PBEsol run on Sn2GeSeTe2(11-20) surface (space group P3m1), 4.3-Å-thick slab finished: conduction band minimum below the vacuum level = 3.90 eV